AlB2-type YSi₂ (101̄0) on top of hexagonal BN (0001) / r²SCAN+rVV10 (remark: this method failed a lab check: work of separation) / W_sep 0.314 J/m2
Au (111) on top of MoP₂ (010), coincidence cell 3 / r²SCAN+rVV10 / W_sep 1.53 J/m2 / shortest interatomic distance across the interface 2.31 angstrom / work function difference (Au minus MoP₂) 0.363 eV
YF₃ (010) on top of tetragonal HfO₂ (100) / r²SCAN+rVV10 / W_sep 1.28 J/m2 / shortest interatomic distance across the interface 2.05 angstrom / interface dipole 1.21 eV
Al (100) on top of ZrSiO₄ (110) / r²SCAN+rVV10 (remark: this method failed a lab check: work of separation) / W_sep 0.924 J/m2
MnPt (001) on top of MgO (100) / r²SCAN+rVV10 (remark: this method failed a lab check: work of separation) / W_sep 1.26 J/m2
Cmcm Y3Ge4(001) on P63/mmc ZrNi3(10-10) / r²SCAN+rVV10 / W_sep 3.13 J/m2 / shortest interatomic distance across the interface 2.30 angstrom / work function difference (Y₃Ge₄ minus ZrNi₃) -0.590 eV
P63/mmc WSe2(0001) on Pna21 CdP2(110) / r²SCAN+rVV10 / W_sep 0.347 J/m2 / shortest interatomic distance across the interface 3.00 angstrom / interface dipole -0.216 eV
SnO₂ (101) on top of Ba₃As₂O₈ (0001), coincidence cell 2 / r²SCAN+rVV10 / W_sep 0.526 J/m2 / shortest interatomic distance across the interface 2.84 angstrom / interface dipole 0.965 eV